According to HSE06, an O vacancy with one H inside, in amorphous GaSnO (cation ratio Ga:Sn = 1:1) (averaged across sites) (remark: a learned potential made the glass; not checked against measurements) has a ΔE_fill per H from H2 gas, empty vacancy q = 0, filled vacancy q = +1, EF at CBM (negative = energetically favourable) of -0.22 eV and a ΔE_fill per H from H2 gas, empty vacancy q = +2, filled vacancy q = +1, EF at CBM (negative = energetically favourable) of -0.48 eV.